Within r2SCAN meta-GGA, the Sc-Mg pair (Sc_Zr–Mg_Zr) in monoclinic ZrO₂ (charge -1, atom: O with 1 O at 1.49 Å, 1 Mg at 2.05 Å and 1 Zr at 2.23 Å, 2.0 Å from the defect) is found to have an O Bader charge q (ground state) of -0.74 e and a change in O Bader charge relative to the perfect crystal of 0.56 e.

An O atom (in CH3O3S; bonded to S) of the adsorbed product of the step OH* + MeSO3H → O3SMe* + H2O on hydroxylated anatase TiO₂ (001) facet with 4.7 singly coordinated OH groups per nm² (areal coverage of 0.78 per square nanometer) was studied in r2SCAN on r2SCAN+rVV10 geometries (remark: the real surface's full reconstruction is left out; the product may have lower forms), where its ground-state QTAIM charge of O equals -1.30 e, its Bader charge of O with the core hole (hole charge included) equals -0.72 e and its ΔN_Bader of the adsorbate (core-hole state minus ground state, overestimates charge transfer) equals 0.18.